crystal & system & method & remark & result \\
\hline
a-SiO$_{2}$ surface, OH coverage 4.1 nm⁻² & reaction O-H* + O-Ru(C5H5)* → (O)2Ru* + CpH (later ligand exchange; following O-H* + RuCp2 → O-Ru(C5H5)* + CpH; the grafted Ru is bonded to one O and one OH of the surface), 1.45 nm² supercell & r²SCAN+rVV10 & may be largely strain; one patch of a glass that a learned potential made & product-state bond length of the newly formed Ru–O bond 1.95 Å \\
amorphous WO3 with 4.1 OH per nm² (a model of tungsten's native oxide) & reaction O-H* + RuCpEt(CO)2 → O-Ru(C5H5)(CO)2* + C2H6 (RuCpEt(CO)2 = dicarbonyl(cyclopentadienyl)(ethyl)ruthenium), 1.46 nm² cell & r²SCAN+rVV10 & one patch of a glass that a learned potential made & bond distance of the new Ru-O bond in the final state 2.04 Å \\
amorphous Al2O3 with 7.2 OH per nm² & reaction Ru(cymene)(chd) → Ru(cymene)* + chd (Ru(cymene)(chd) = (1,3-cyclohexadiene)(p-cymene)ruthenium), 1.11 nm² cell & r²SCAN+rVV10 & one patch of a glass that a learned potential made; other bonds change too; the slab has a lower form & bond distance of the new Ru-O bond in the final state 2.07 Å \\
OH-covered Cu$_{2}$O(100) (5.6 bridging OH per nm²), a model for native Cu oxide & reaction Ru(chd)(CO)3 → Ru(chd)(CO)2* + CO (Ru(chd)(CO)3 = tricarbonyl(1,3-cyclohexadiene)ruthenium), surface cell area 1.43 nm² & r²SCAN+rVV10 & - & bond distance of the new Ru-O bond in the final state 2.29 Å \\
amorphous Ta$_{2}$O$_{5}$ with 4.7×10¹⁴ OH/cm² & reaction Ru(dmbd)(CO)3 → Ru(dmbd)(CO)2* + CO (Ru(dmbd)(CO)3 = tricarbonyl(2,3-dimethylbutadiene)ruthenium), surface cell area 1.27 nm² & r²SCAN+rVV10 & one patch of a glass that a learned potential made; other bonds change too; the slab has a lower form & bond distance of the new Ru-O bond in the final state 2.24 Å \\
amorphous TiO$_{2}$ with 4.1×10¹⁴ OH/cm² & reaction RuCp2 → Ru(C5H5)* + C5H5* (RuCp2 = bis(cyclopentadienyl)ruthenium), surface cell area 1.46 nm² & r²SCAN+rVV10 & one patch of a glass that a learned potential made; the product is barely a minimum & bond distance of the new Ru-O bond in the final state 2.07 Å; bond distance of the new C-Ti bond in the final state 2.46 Å \\
monoclinic ZrO$_{2}$($\bar{1}$11), hydroxylated (4.5 bridging OH per nm²) & reaction Ru(tmm)(CO)3 → Ru(tmm)(CO)2* + CO (Ru(tmm)(CO)3 = tricarbonyl(trimethylenemethane)ruthenium), surface cell area 1.33 nm² & r²SCAN+rVV10 & - & bond distance of the new Ru-O bond in the final state 2.18 Å \\